Calculated properties

At the r2SCAN+rVV10 level, the reaction H* + H* → H2(g) (recombinative desorption) at two top atoms that face each other across a trough (Ga-H and N-H) on otherwise adsorbate-free GaN(101̄0) surface (surface cell area 1.32 nm²) (remark: not checked against measurements) shows a reaction energy (to the separated products) of 1.44 eV, a reaction energy (to the adsorbed products, before desorption) of 1.28 eV and a desorption energy of the gaseous product of 0.17 eV.

At the RPBE//rev-vdW-DF2 level, HCl* + * → Cl* + H* on Al-terminated Ni₂Al₃(101̄1), with * a surface site shows an activation barrier from the adsorbed reactant of 0.05 eV and an energy of the transition state relative to the gas-phase reactant of 0.04 eV.

At the LAK on r2SCAN geometries level, an O atom (bonded to 3 In and 1 Zn; 2.90 Å from the defect) at an O vacancy holding two H (charge +2; as one H on metal and a hydroxyl; the missing O was bonded to 3 In; nearest metals In at 2.1 Å, In at 2.1 Å, In at 2.2 Å, In at 3.0 Å and In at 3.5 Å) in a-InGaZnO (In:Ga:Zn = 4:1:1) (remark: such values missed their lab check; a learned potential made the glass; the structure isn't a minimum in HSE06) shows a quadrupole coupling C_Q of ¹⁷O of -3.17 MHz.

According to HSE06, Mg on the Ti site in anatase (titanium dioxide) (overall spin moment 2 μB when the defect charge is +2, 1 μB when it is +1) (remark: the same atoms are lower as another defect; the host itself traps this carrier about as well) has a transition level above valence band (+2/+1) of 0.59 eV and a transition level below conduction band (+2/+1) of 3.08 eV.

At the LAK on r2SCAN geometries level, an O atom (neighbours In at 2.10 Å (which has 5 O), In at 2.15 Å (5 O), In at 2.16 Å (6 O); 2.56 Å from the defect) at interstitial H (charge -1; as H on metal; nearest metals In at 1.8 Å, Ga at 2.3 Å, Ga at 2.5 Å, In at 3.0 Å and In at 3.1 Å) in indium gallium oxide (amorphous, 1 In per 2 Ga) (remark: such values missed their lab check; a learned potential made the glass; usually not the lowest form at this charge) shows a quadrupole coupling C_Q of ¹⁷O of 5.01 MHz and a field-gradient asymmetry η of 0.44.

At the TASK on r2SCAN geometries level, the P-4m2 phase of Si₃Ge with vanadium substituted for 6.25% of its germanium atoms (7.5×10²⁰ dopants per cm³) (neutral dopants arranged periodically in an ordered alloy, fixed undoped r2SCAN cell, without spin-orbit interaction) (remark: not checked against measurements; the valence band edge is ill-defined) shows a mean energy of the second-lowest majority-spin V d level in the valence band (above the valence band edge) of 0.000 eV, a bottom of the second-lowest majority-spin V d level in the valence band (above the valence band edge) of -0.140 eV, a top of the second-lowest majority-spin V d level in the valence band (above the valence band edge) of 0.100 eV, a filling of the second-lowest majority-spin V d level in the valence band of 7.0 % and a share on V of the second-lowest majority-spin V d level in the valence band of 82 %.

According to harmonic transition-state theory on rev-vdW-DF2, the reaction RuCl4* → RuCl3* + Cl* on Ru(0001) precovered with 23.6 B per nm² (1.02 nm² cell) (remark: this method missed its lab check on clean surfaces' barriers; the layer has a lower arrangement that the search missed; the barrier may be far too high, as the path may not begin at the reactant's lowest pose; the layer rearranges into a higher form than its reference, and a lower one may exist; the search may have missed a lower arrangement of the layer; may be too fast, as any rise to the separated fragments isn't counted) has a log10 of the reaction probability per collision from the gas (300 °C) of 0.0.

At the HSE06 ΔSCF on r2SCAN+rVV10 geometries level, a Si atom (bonded to 4 Cl, and to O of the surface) of intact adsorbed SiCl4 on clean (1̄11) face of ZrO₂ in the monoclinic phase (coverage 0.75 × 10¹⁴ cm⁻²) (remark: its lab check passed, but had no case like this; at best metastable, as a reacted form is lower) shows a core-level Si 2p3/2 binding energy (from the vacuum level of the adsorbate-free surface, calibrated to one measured line) of 108.28 eV.

At the DD-PBE0 on HSE06 geometries level, the Cr interstitial in alpha-germanium (at the measured lattice, charge +1, spin 5/2, about Td symmetry, nucleus: Ge with 4 Ge at 2.45 Å, 4.71 Å from the atom with the most spin, mean of 12 alike) (remark: the isotropic part lacks core polarization) shows an isotropic ⁷³Ge hyperfine coupling a of -1.75 MHz and an axial ⁷³Ge hyperfine coupling b (A∥ = a + 2b) of -0.06 MHz.

According to r2SCAN+rVV10, the band of the bend of OH bonded to Ru and Si (mixed with the bend of OH bonded to Si; one mode per cell) at the reacting site before the step O-H* + O-Ru(EtCp)* → (O)2Ru* + EtCpH (earlier: Ru(EtCp)(dmpd) binds at O-H and loses dmpd as Hdmpd; dmpd = 2,4-dimethylpentadienyl) on amorphous SiO2 with 4.1 OH per nm² (1.5 nm² cell) (remark: not checked against measurements; one small patch, and a learned potential made the glass) has an infrared intensity (per cell, field normal to the surface) of 14 km/mol.

At the HSE06 ΔSCF on r2SCAN geometries level, N on O's site next to Si on Al's site in alpha-Al2O3 (space group R-3c) (charge -2, atom: Al with 5 O at 1.77 to 2.13 Å and 1 N at 1.91 Å, 1.9 Å from the defect) (remark: such values missed their lab check, which had only other elements) shows a core-level Al 2p binding-energy shift (relative to the perfect crystal) of -1.38 eV.

At the PBE0-D3(BJ)/SMD//B3LYP-D4 with no outer waters level, the aqueous half-reaction [TiF₃(OH)₂]⁻ + H₂O + H⁺ + e⁻ → [TiF₃(OH)(H₂O)₂]⁻ (remark: the same calculation in ωB97M-V/SMD missed its lab check; the method's mean absolute error on like measurements is 0.38 V) shows a standard reduction potential vs SHE of -0.61 V.

According to HSE06, Fe on La's site in hexagonal La2O3 (space group P-3m1) (net spin 6 μB at charge +3 and 7 μB at charge +2, in a metastable form at charge +3) (remark: the same atoms are lower as another defect; may be a broken-symmetry spin state; the host itself traps this carrier about as well) has a transition level above valence band (+3/+2) of 0.45 eV and a transition level below conduction band (+3/+2) of 4.79 eV.

At the harmonic transition-state theory on optB88-vdW//rev-vdW-DF2 level, the reaction HCHO* → CH2* + O* on Ir(111) precovered with 3.1 acac per nm² (1.61 nm² cell, acac: acetylacetonate) (remark: the same calculation in rev-vdW-DF2 missed its lab check on clean surfaces' barriers; the layer rearranges into a higher form than its reference, and a lower one may exist; the layer has a lower arrangement that the search missed; the barrier may be too high, as the path starts above the reactants' lowest state; the search may have missed a lower arrangement of the layer) shows a log10 of the forward rate constant in s⁻¹ (200 °C) of -3.4, a log10 of the forward rate constant in s⁻¹ (300 °C) of -0.6 and a log10 of the forward rate constant in s⁻¹ (400 °C) of 1.4.

According to r2SCAN, an O atom (bonded to 2 In, 1 Ga and 1 Zn; to 2 In and 1 Ga without the defect; 2.66 Å from the defect) at interstitial H (charge -1; as H on metal; nearest metals In at 1.8 Å, In at 3.0 Å, Ga at 3.1 Å, Ga at 3.2 Å and Ga at 3.2 Å) in a-InGaZnO (In:Ga:Zn = 1:4:1) (remark: not checked against measurements; a learned potential made the glass; usually not the lowest form at this charge; includes a lasting rearrangement of the glass; without the cell's charged background, about 0.2 eV higher per unit of positive charge; with the core hole its sign may differ) has an initial-state O 1s binding-energy shift (relative to its element's mean in the defect-free film) of -0.01 eV and an initial-state O 1s binding-energy shift (relative to the same atom without the defect) of 0.30 eV.

At the r2SCAN+rVV10 level, rock-salt-structured CaO with Ca-site Be substitution (2 in 16 f.u.) (P1̄, one SQS, σij = 0) (remark: not checked against measurements) shows a share of O in the valence band edge of 0.95, a share of Ca in the valence band edge of 0.05, a share of Ca in the conduction band edge of 0.94 and a share of O in the conduction band edge of 0.05.

At the HSE06 level, Sr on the Hf site adjacent to S on the O site in m-hafnia (charge +1, spin 1/2, on the O site with 3 Hf at a mean 2.08 Å, about C1 symmetry, nucleus: O with 4 Hf at 2.12 to 2.28 Å, 2.8 Å from the atom with the most spin) (remark: this charge is never the stable one) shows a net p spin on the atom (in its PAW sphere) of 0.009 electrons.

At the r2SCAN level, an O atom (bonded to 4 In; 2.90 Å from the defect) at an O vacancy holding two H (charge 0; as two H on metals; the missing O was bonded to 4 In; nearest metals In at 1.9 Å, In at 2.1 Å, In at 2.4 Å, In at 2.6 Å and In at 3.4 Å) in indium zinc oxide (amorphous, 2 In per 1 Zn) (remark: such values missed their lab check; a learned potential made the glass) shows a quadrupole coupling C_Q of ¹⁷O of -2.78 MHz and a field-gradient asymmetry η of 0.79.

At the rev-vdW-DF2 level, the band of the rock of CH3 bonded to N (the 2nd highest in wavenumber of 4 such; one mode per cell) at the reacting site after the step SiMe3(NMe2) → SiMe3* + NMe2* on bare Cu(110) (1.1 nm² cell) (remark: not checked against measurements; the product may have lower forms) shows an infrared intensity (per cell, field normal to the surface) of 0.0 km/mol.

According to HISS, an As vacancy near the heterointerface of In₀.₅Ga₀.₅As grown pseudomorphically on InP(001) (d_int = 9.6 Å in In₀.₅Ga₀.₅As (interface #2), 1NN shell: 2 Ga, 2 In) (remark: one site in one model; one charge is only metastable; the same calculation in HSE06 missed its lab check) has a transition level above valence band of In0.5Ga0.5As (+3/+1) of -0.09 eV, a transition level above valence band of In0.5Ga0.5As (+2/+1) of -0.37 eV and a transition level above valence band of In0.5Ga0.5As (+1/0) of 0.99 eV.

According to PBEsol, random substitution of rhodium by tin in rhodium metal (space group Fm3̄m) (c = 2.9/100 per lattice site) has a typical distance from Sn to the nearest Sn of 4.20 Å, a typical distance from Sn to the nearest Rh of 2.68 Å and a typical distance from Rh to the nearest Rh of 2.65 Å.

According to PBEsol + Landauer transport, Ag at the Σ3 (111)[11̄0] STGB of W (bcc) (W-site substitution, solute areal density 1.44 nm⁻²) (remark: the same calculation in r2SCAN missed its lab check on pure metals' clean boundaries; the functionals differ widely on the added resistance; may not be converged) has a specific resistance added to the clean boundary's of -0.18 fΩ m², a specific resistance of 1.23 fΩ m², a mean electron reflection probability of 53.4 % and a Landauer conductance per area of 0.4331 ×10¹⁵ S/m².

According to rev-vdW-DF2, an ordered monolayer of the phosphonic acid C10H6F17O3P (R-PO(OH)2 → RPO3H* + ½ H2, R = 1H,1H,2H,2H-perfluorodecyl) on bare Re(0001) (remark: this kind of calculation missed its lab check) has a packing density with the lowest energy per molecule (out of 2.54, 3.05 and 3.81) of 3.81 molecules/nm².

At the r2SCAN with half a core hole level, an O atom (neighbours Ga at 1.83 Å (which has 4 O), Ga at 1.86 Å (4 O), Ga at 1.92 Å (5 O)) in amorphous Ga2O3 (defect-free, quenched sample 5, 1 eV broadening, energy scale calibrated to ZnO's measured peak) (remark: such values missed their lab check; a learned potential made the glass) shows an onset of the O K-edge absorption (where the cross-section reaches 0.25 Mb) of 533.44 eV, a centroid of the O K-edge absorption (over 528 to 548 eV) of 539.39 eV, a peak energy of the O K-edge absorption (1st of 2 peaks) of 536.4 eV and a peak energy of the O K-edge absorption (2nd of 2 peaks) of 537.9 eV.

At the PBEsol ΔSCF on r2SCAN+rVV10 geometries level, a C atom (in C6H16N2Zr; bonded to 3 H and C; one of 2 alike) of the adsorbed product of the step O-H* + O-Zr(NEtMe)3* → (O)2Zr(NEtMe)2* + HNEtMe (earlier: Zr(NEtMe)4 binds at O-H and loses NEtMe as HNEtMe) on a-InGaZnO₄ with OH coverage of 6.9 nm⁻² (coverage 0.86 × 10¹⁴ cm⁻²) (remark: its lab check passed, but had no case like this; one small patch, and a learned potential made the glass; the surface is metastable, as it has a lower form; the product may have lower forms) shows a core-level C 1s binding energy (from the vacuum level of the adsorbate-free surface, calibrated to one measured line) of 289.12 eV.

At the CCSD(T)//ωB97X-D3(BJ) level, the gas-phase dissociative electron attachment e⁻ + PMe2(OtBu) → PMe2 + OtBu⁻ (remark: not checked against measurements) shows a thermochemical threshold energy at 0 K of 1.85 eV.

According to r2SCAN+rVV10, Sn-doped orthorhombic Pbcn Hf₀.₅Zr₀.₅O₂ with 6.25% of cation sites doped (coherent with the (111) plane of the polar phase at +2% biaxial strain, in its own most stable orientation, one SQS supercell (Hf₁₅Zr₁₅Sn₂O₆₄)) (remark: not checked against measurements) has a calculated band gap (counting any defect levels) of 4.78 eV.

According to HSE06-D3(BJ)//r2SCAN+rVV10, the etch step (*N)2SiF2 + HCl(g) → (*N)SiClF2 + *NH (HCl breaking the Si-N back bond; once the site has reacted with 1 HF; the site also has a dative bond to *NH2) on β-Si₃N₄(0001) with 6.0 × 10^14 cm⁻² NH₂ and 6.0 × 10^14 cm⁻² NH (surface unit cell of 1.50 nm²) (remark: r2SCAN+rVV10 missed its lab check on barriers; a higher saddle may lie on the way; a lower path may exist) has an activation barrier (from the adsorbed state) of 3.06 eV, a transition-state energy (relative to the separated reactants) of 1.96 eV and a reverse barrier of 1.77 eV.

At the HSE06 level, an As vacancy near the heterointerface of In₀.₅Al₀.₅As grown pseudomorphically on In₀.₅Ga₀.₅As(001) (0.7 Å into the In0.5Ga0.5As from interface 1, at a site bonded to 1 Al + 1 Ga + 2 In) (remark: one site in one model; one charge is only metastable; this method missed its lab check) shows a vertical level above valence band of In0.5Ga0.5As (charge +3 to +2) of 0.51 eV, a relaxation energy after the vertical transition (charge +3 to +2) of 0.52 eV and a mass-weighted displacement ΔQ between the charge states (+3/+2) of 9.8 amu^½ Å.

According to LAK on r2SCAN geometries, an O atom (bonded to 3 In and 1 Ga; 2.41 Å from the defect) at an O vacancy (charge 0; the missing O was bonded to 3 In and 1 Ga; nearest metals Ga at 1.6 Å, In at 2.0 Å, In at 2.6 Å, In at 2.6 Å and In at 3.6 Å) in a-InGaZnO (In:Ga:Zn = 3:2:1) (remark: such values missed their lab check; a learned potential made the glass) has a quadrupole coupling C_Q of ¹⁷O of -3.37 MHz.

At the HISS level, a vacancy on an O site near the interface of nitrided SiO₂ with Si(001) (5.4 Å into the amorphous SiO₂ from interface 1, site bonded to 2 Si, EF at the VBM of Si, vs. O₂ molecules) (remark: one site in one model; not checked against measurements) shows a formation energy (charge 0) of 5.47 eV.

At the r2SCAN level, Gd-doped orthorhombic Pbcn HfO₂ with 6.25% of cation sites doped and charge-compensating O vacancies on 1.56% of O sites (coherent with the (111) plane of the polar phase at +2% biaxial strain, in its own most stable orientation, one SQS supercell (Hf₃₀Gd₂O₆₃)) (remark: not checked against measurements) shows an energy relative to the polar Pca21 film of 29.7 meV per formula unit.